formula  symmetry  system  method  remark  result
low-density non-crystalline InGaZnO₄ (mass density 5.53 g/cm³)  -  O atom (neighbours Zn at 1.90 Å (which has 4 O), Zn at 1.96 Å (4 O), Zn at 1.98 Å (4 O), Zn at 2.05 Å (5 O); 2.6 Å from the defect) at interstitial H (charge -1; as H on metal; nearest metals Zn at 1.6 Å, Zn at 1.7 Å, Zn at 2.5 Å, Zn at 2.9 Å and Zn at 3.1 Å)  LAK ΔSCF on r²SCAN geometries  not checked against measurements; a learned potential made the glass; usually not the lowest form at this charge; includes a lasting rearrangement of the glass; without the cell's charged background, about 0.2 eV higher per unit of positive charge  O 1s core-level shift (CLS) from the mean O binding energy in the pristine film -0.54 eV
HfZrO₄  Pc, #7  pair made of an oxygen-site vacancy and a gallium substitutional on hafnium, polar orthorhombic phase, Hf and Zr in alternate (001) planes, charge +1, on the O site with 2 Hf at 2.04 to 2.14 Å and 1 Zr at 2.17 Å, atom: O with 1 Ga at 1.96 Å, 2 Zr at 2.20 to 2.33 Å and 1 Hf at 2.44 Å, 2.0 Å from the defect  PBEsol ΔSCF on r²SCAN geometries  such values missed their lab check  O 1s binding energy shift with respect to the corresponding site in the pristine bulk 0.19 eV; O 1s BE shift referenced to the mean over O sites in the pristine host 0.42 eV
In-Ga-Zn oxide (amorphous, 3:1:1 metal atomic ratio)  -  O atom (neighbours Zn at 1.96 Å (which has 4 O), Zn at 2.03 Å (4 O), In at 2.22 Å (4 O), In at 2.23 Å (5 O); 2.38 Å from the defect) at interstitial H (charge -1; as H on metal; nearest metals In at 1.9 Å, In at 2.0 Å, In at 2.7 Å, Zn at 2.9 Å and In at 3.2 Å)  HSE06 ΔSCF on r²SCAN geometries  not checked against measurements; a learned potential made the glass; usually not the lowest form at this charge; includes a lasting rearrangement of the glass; without the cell's charged background, about 0.2 eV higher per unit of positive charge  O 1s core-level shift (CLS) from the mean O binding energy in the pristine film -0.29 eV
a-InZnO (In:Zn = 1:1)  -  O atom (of a hydroxyl; neighbours In at 2.12 Å (which has 5 O), In at 2.18 Å (5 O); H at 0.978 Å; 0.98 Å from the defect) at an O vacancy holding two H (charge +2; as one H on metal and a hydroxyl; the missing O was bonded to 3 In and 1 Zn; nearest metals Zn at 1.9 Å, In at 2.2 Å, In at 2.2 Å, In at 2.7 Å and Zn at 3.3 Å)  r²SCAN ΔSCF  a learned potential made the glass; the structure isn't a minimum in HSE06; without the cell's charged background, about 0.2 eV higher per unit of positive charge  O 1s core-level shift (CLS) from the mean O binding energy in the pristine film 1.31 eV
amorphous SiO2 with 4.1 OH per nm²  -  O atom (in C5H13O2Si; bonded to C and Si; accepting an H bond from O; one of 2 alike) of the adsorbed product of the step O-H* + Si(nPr)(OMe)3 → O-Si(nPr)(OMe)2* + MeOH, coverage 0.69 per nm²  HSE06 ΔSCF on r²SCAN+rVV10 geometries  not checked against measurements; one small patch, and a learned potential made the glass; the surface is metastable, as it has a lower form; the product may have lower forms  core-level O 1s binding-energy shift (relative to O bonded to C and Si in gaseous Si(nPr)(OMe)3) 0.73 eV
anatase TiO₂  -  titanium–oxygen divacancy, charge -2, atom: O with 2 Ti at 1.79 to 1.80 Å, 2.4 Å from the defect  HSE06 ΔSCF on r²SCAN geometries  such values missed their lab check; HSE06 may give another structure  O 1s core-level shift (CLS) referenced to the ideal bulk crystal -0.88 eV
rock salt MgO  -  tin substitutional on magnesium, charge +2, atom: O with 1 Sn at 2.07 Å and 5 Mg at 2.16 to 2.19 Å, 2.1 Å from the defect  PBEsol ΔSCF on r²SCAN geometries  such values missed their lab check  O 1s core-level shift (CLS) referenced to the ideal bulk crystal 1.57 eV
In-Ga-Zn oxide (amorphous, 4:2:3 metal atomic ratio)  -  O atom (neighbours Zn at 1.92 Å (which has 3 O), Ga at 2.10 Å (5 O), In at 2.10 Å (5 O), In at 2.58 Å (6 O); 3.3 Å from the defect) at an O vacancy (charge 0; the missing O was bonded to 1 In, 1 Ga and 1 Zn; nearest metals Ga at 1.5 Å, In at 1.7 Å, Zn at 2.3 Å, In at 3.2 Å and Zn at 3.4 Å)  r²SCAN ΔSCF  not checked against measurements; a learned potential made the glass  O 1s core-level shift (CLS) from the mean O binding energy in the pristine film -0.08 eV
TiN(111), with a full layer of O in the places of the next N, and H on one O in three  -  O atom (bonded to C, and to Ti of the surface; accepting an H bond from O) of intact adsorbed hexafluoroacetylacetone (enol), coverage 1.08 per nm²  PBEsol ΔSCF on r²SCAN+rVV10 geometries  not checked against measurements; an idealized termination; a bond of the surface opens  core-level O 1s binding-energy shift (relative to O bonded to C in gaseous Hhfac, after adding the adsorbate-free surface's work function) -3.79 eV
In-Ga-Zn oxide (amorphous, 1:1:4 metal atomic ratio)  -  O atom (neighbours Zn at 1.89 Å (which has 4 O), Zn at 1.92 Å (4 O), Zn at 1.94 Å (4 O); 2.44 Å from the defect) at interstitial H (charge -1; as H on metal; nearest metals Zn at 1.7 Å, Zn at 1.8 Å, Zn at 2.4 Å, Zn at 2.6 Å and Zn at 2.6 Å)  HSE06 ΔSCF on r²SCAN geometries  not checked against measurements; a learned potential made the glass; usually not the lowest form at this charge; without the cell's charged background, about 0.2 eV higher per unit of positive charge  O 1s core-level shift (CLS) from the mean O binding energy in the pristine film -0.75 eV
amorphous In-Ga-Zn oxide (In:Ga:Zn = 1:1:2)  -  O atom (of a hydroxyl; neighbours Zn at 1.97 Å (which has 4 O), In at 2.13 Å (6 O); H at 0.986 Å; 0.99 Å from the defect) at interstitial H (charge +1; as a hydroxyl; nearest metals Zn at 2.6 Å, In at 2.6 Å, In at 2.8 Å, Zn at 2.8 Å and Ga at 3.0 Å)  r²SCAN ΔSCF  a learned potential made the glass; without the cell's charged background, about 0.2 eV higher per unit of positive charge  O 1s core-level shift (CLS) from the mean O binding energy in the pristine film 1.01 eV
Al₂O₃ on indium-terminated (001) InAs  -  O atom (bonded to 4 Al at 1.78 to 2.28 Å; 3.1 Å into the amorphous Al2O3 from the interface) in a stack  HSE06 ΔSCF  atoms' shifts narrowly missed their lab check; one small model of the interface  core-level shift (CLS) of O 1s from its mean binding energy at interior sites of the amorphous Al₂O₃ -0.55 eV
a-GaZnO (Ga:Zn = 1:1)  -  O atom (of a hydroxyl; neighbours Ga at 1.93 Å (which has 5 O), Zn at 2.05 Å (5 O); H at 0.988 Å; 0.99 Å from the defect) at interstitial H (charge -1; as a hydroxyl; nearest metals Ga at 2.4 Å, Ga at 2.5 Å, Zn at 2.5 Å, Ga at 2.7 Å and Ga at 2.9 Å)  r²SCAN ΔSCF  a learned potential made the glass; metals trap two of the electrons, and in HSE06 such forms are almost never as stable as charge +1; includes a lasting rearrangement of the glass; without the cell's charged background, about 0.2 eV higher per unit of positive charge  O 1s core-level shift (CLS) from the mean O binding energy in the pristine film 0.99 eV
nitrided SiO2 on Si(001)  -  O atom (bonded to 2 Si at 1.63 to 1.64 Å with an angle of 152°; 1.6 Å from the defect's centre; 5.5 Å into the amorphous SiO2 from the interface) at a Si dangling bond (backed by three O) (charge 0; spin moment 1 μB; 5.9 Å into the amorphous SiO2 from the interface) in a stack  HSE06 ΔSCF  atoms' shifts narrowly missed their lab check; one small model of the interface; the mean of any spin-split line  EB − ⟨EB⟩ for O 1s (average taken inside the amorphous SiO₂ without the defect) -0.17 eV
amorphous In-Ga-Zn oxide (In:Ga:Zn = 1:3:6)  -  O atom (neighbours Ga at 1.79 Å (which has 4 O), Zn at 1.96 Å (3 O), In at 2.14 Å (5 O); 2.43 Å from the defect) at interstitial H (charge -1; as H on metal; nearest metals Zn at 1.7 Å, In at 1.8 Å, In at 2.7 Å, Zn at 3.3 Å and In at 3.4 Å)  LAK ΔSCF on r²SCAN geometries  not checked against measurements; a learned potential made the glass; usually not the lowest form at this charge; without the cell's charged background, about 0.2 eV higher per unit of positive charge  O 1s core-level shift (CLS) from the mean O binding energy in the pristine film -0.30 eV
amorphous Al2O3 on monolayer WSe2  -  O atom (bonded to 2 Al at 1.68 Å with an angle of 119°; 2.0 Å into the amorphous Al2O3 from the interface) in a stack  r²SCAN ΔSCF on HSE06+D3(BJ) geometries  atoms' shifts narrowly missed their lab check; one small model of the interface  core-level shift (CLS) of O 1s from its mean binding energy at interior sites of the amorphous Al₂O₃ -0.68 eV
Al2O3 on In-terminated InP(001)  -  O atom (bonded to 4 Al at 1.87 to 1.93 Å; 4.4 Å into the amorphous Al2O3 from the interface) in a stack  PBEsol ΔSCF on HSE06 geometries  atoms' shifts narrowly missed their lab check; one small model of the interface  core-level shift (CLS) of O 1s from its mean binding energy at interior sites of the amorphous Al₂O₃ 0.36 eV; initial-state contribution to the O 1s core-level shift relative to the mean line inside the amorphous Al₂O₃ 0.35 eV; ΔBE(O 1s) from final-state screening (vs. a-Al₂O₃ interior average) 0.01 eV
In-Ga-Zn oxide (amorphous, 2:3:1 metal atomic ratio)  -  O atom (of a hydroxyl; neighbours In at 2.14 Å (which has 5 O), In at 2.31 Å (6 O), In at 2.38 Å (6 O); H at 0.977 Å; 0.98 Å from the defect) at an O vacancy holding two H (charge +2; as one H on metal and a hydroxyl; the missing O was bonded to 2 In, 1 Ga and 1 Zn; nearest metals Ga at 1.8 Å, In at 2.2 Å, Zn at 2.5 Å, In at 2.5 Å and In at 3.6 Å)  r²SCAN ΔSCF  a learned potential made the glass; without the cell's charged background, about 0.2 eV higher per unit of positive charge  O 1s core-level shift (CLS) from the mean O binding energy in the pristine film 1.49 eV
sinoite (Si₂N₂O)  -  phosphorus substitutional on silicon, charge +1, atom: O with 1 P at 1.56 Å and 1 Si at 1.69 Å, 1.6 Å from the defect  HSE06 ΔSCF on r²SCAN geometries  such values missed their lab check  O 1s core-level shift (CLS) referenced to the ideal bulk crystal 1.77 eV
In-Ga-Zn oxide (amorphous, 1:3:2 metal atomic ratio)  -  O atom (of a hydroxyl; neighbours Ga at 1.99 Å (which has 5 O), Ga at 2.00 Å (4 O), In at 2.44 Å (6 O); H at 0.970 Å; 0.97 Å from the defect) at interstitial H (charge +1; as a hydroxyl; nearest metals Ga at 2.5 Å, Ga at 2.6 Å, In at 2.9 Å, In at 3.3 Å and Zn at 3.5 Å)  LAK ΔSCF on r²SCAN geometries  a learned potential made the glass; without the cell's charged background, about 0.2 eV higher per unit of positive charge  O 1s core-level shift (CLS) from the mean O binding energy in the pristine film 2.43 eV
hydroxyl-covered monoclinic HfO₂(-111) with OH densities of 2.3 nm⁻² (terminal) and 2.3 nm⁻² (bridging)  -  O atom (bonded to C) of intact adsorbed tricarbonyl(1,3-cyclohexadiene)ruthenium, 0.76 nm⁻² coverage  PBEsol ΔSCF on r²SCAN+rVV10 geometries  not checked against measurements  core-level O 1s binding-energy shift (relative to O bonded to C in gaseous Ru(chd)(CO)3) -0.16 eV
amorphous SiO₂ on (-201) β-Ga₂O₃  -  O atom (bonded to 1 Si at 1.66 Å and 2 Ga at 1.97 to 2.29 Å; 1.1 Å into the β-Ga2O3 from the interface) in a stack  r²SCAN ΔSCF on HSE06 geometries  atoms' shifts narrowly missed their lab check; one small model of the interface  O 1s BE shift vs. the mean BE inside β-Ga₂O₃ 0.11 eV
(3NH₂ + NH₃)/AlN(0001) with one adsorbate on each top-layer Al  -  O atom (bonded to Mo; accepting an H bond from N; one of 2 alike) of intact adsorbed MoO2Cl2, 1.00 nm⁻² coverage  r²SCAN ΔSCF on r²SCAN+rVV10 geometries  not checked against measurements; the slab has an unscreened polarization field; less sure, as electrons probably drifted into a level that the hole pulls down  O 1s core-electron binding energy shift (ΔCEBE) relative to O bound to Mo in an isolated MoO₂Cl₂ molecule -3.15 eV; final-state component ΔE_final of the O 1s shift from O bonded to Mo in MoO₂Cl₂ gas -1.53 eV
clean (110)-oriented RuAl surface  -  O atom (in CO; bonded to C) of reacted Cr(CO)6 (split into C5CrO5 (on Al and Ru) and CO (on Al and Ru)), 1.00 nm⁻² coverage  r²SCAN ΔSCF on r²SCAN+rVV10 geometries  not checked against measurements; other products may be lower  O 1s BE shift (after adding the work function of the surface without adsorbates, reference: O attached to C in Cr(CO)₆ vapor) -4.45 eV; initial-state component of the O 1s binding energy shift with respect to O bound to C in gaseous Cr(CO)₆, vacuum-referenced by adding the adsorbate-free surface's work function -1.33 eV; O 1s BE shift due to final-state effects, referenced to O bound to C in Cr(CO)₆ vapor (WF of the adsorbate-free surface added to the BE) -3.12 eV
amorphous InGaZnO₄ with an amorphous SiO₂ overlayer  -  O atom (bonded to 1 H at 0.98 Å, 1 Ga at 1.86 Å and 1 In at 2.10 Å; bonded to the added H; 1.3 Å into the amorphous InGaZnO4 from the interface) at an O vacancy with added 2 H (charge +4; 0.8 Å into the amorphous SiO2 from the interface) in a stack  r²SCAN ΔSCF on HSE06 geometries  atoms' shifts narrowly missed their lab check; one small model of the interface; includes a wider rearrangement of the stack; the passivant doesn't stay bonded at the defect  O 1s binding energy shift with respect to the same atom without the defect 2.73 eV
In-Ga-Zn oxide (amorphous, 1:2:1 metal atomic ratio)  -  O atom (neighbours Zn at 1.98 Å (which has 4 O), Zn at 2.00 Å (4 O), In at 2.17 Å (6 O), In at 2.22 Å (5 O); 2.65 Å from the defect) at interstitial H (charge -1; as H on metal; nearest metals In at 1.8 Å, Ga at 2.2 Å, Ga at 2.7 Å, Zn at 3.1 Å and In at 3.1 Å)  LAK ΔSCF on r²SCAN geometries  not checked against measurements; a learned potential made the glass; usually not the lowest form at this charge; without the cell's charged background, about 0.2 eV higher per unit of positive charge  O 1s core-level shift (CLS) from the mean O binding energy in the pristine film -0.53 eV
beta-Si3N4  P63/m  Ge on Si's site next to O on N's site, charge +1, on the N site with 3 Si at 1.73 Å, atom: O with 2 Si at 1.76 to 1.77 Å and 1 Ge at 1.93 Å, part of the defect  r²SCAN ΔSCF  such values missed their lab check  O 1s core-level binding energy shift relative to substitutional O on the N site in charge state +1 -0.33 eV; initial-state component of the O 1s XPS chemical shift, referenced to oxygen substituting for nitrogen in the +1 charge state -0.20 eV; final-state contribution to the O 1s core-level shift relative to O on the N site in charge state +1 -0.13 eV
SiO2 on 4H-SiC(1-100)  -  O atom (bonded to 2 Si at 1.65 Å with an angle of 116°; 3.9 Å from the defect's centre; 4.2 Å into the amorphous SiO2 from the interface) at a Si dangling bond (backed by three C) with added F (charge 0; 0.5 Å into the amorphous SiO2 from the interface) in a stack  HSE06 ΔSCF  atoms' shifts narrowly missed their lab check; one small model of the interface  EB − ⟨EB⟩ for O 1s (average taken inside the amorphous SiO₂ without the defect) -0.22 eV
amorphous In-Ga-Zn oxide (In:Ga:Zn = 5:1:6)  -  O atom (neighbours Ga at 1.87 Å (which has 4 O), Zn at 2.06 Å (4 O), In at 2.16 Å (6 O), In at 2.26 Å (5 O)), defect-free, quenched sample 2  r²SCAN ΔSCF  not checked against measurements; a learned potential made the glass  O 1s core-level shift (CLS) from the mean O binding energy in the pristine film 0.03 eV
amorphous In-Ga-Zn oxide (In:Ga:Zn = 2:1:2)  -  O atom (of a hydroxyl; neighbours Zn at 1.94 Å (which has 4 O), In at 2.06 Å (5 O); H at 0.979 Å; 0.98 Å from the defect) at interstitial H (charge +1; as a hydroxyl; nearest metals Zn at 2.5 Å, Zn at 2.5 Å, Zn at 2.5 Å, In at 2.6 Å and In at 2.7 Å)  LAK ΔSCF on r²SCAN geometries  a learned potential made the glass; the structure isn't a minimum in HSE06; without the cell's charged background, about 0.2 eV higher per unit of positive charge  O 1s core-level shift (CLS) from the mean O binding energy in the pristine film 0.90 eV
amorphous SiO₂ with an amorphous Al₂O₃ overlayer  -  O atom (bonded to 1 Si at 1.61 Å and 1 Al at 1.72 Å with an angle of 124°; 0.2 Å into the amorphous SiO2 from the interface) in a stack  PBEsol ΔSCF on HSE06 geometries  atoms' shifts narrowly missed their lab check; one small model of the interface; includes this model's interface dipole  core-level shift (CLS) of O 1s from its mean binding energy at interior sites of the amorphous Al₂O₃ 0.07 eV; initial-state contribution to the O 1s core-level shift relative to the mean line inside the amorphous Al₂O₃ -0.21 eV; ΔBE(O 1s) from final-state screening (vs. a-Al₂O₃ interior average) 0.28 eV
β-Ga₂O₃  C2/m, #12  gallium self-interstitial, charge +1, atom: O with 4 Ga at 1.93 to 2.12 Å, 2.0 Å from the defect  PBEsol ΔSCF on r²SCAN geometries  such values missed their lab check  O 1s binding energy shift with respect to the corresponding site in the pristine bulk 0.86 eV; O 1s BE shift referenced to the mean over O sites in the pristine host 0.64 eV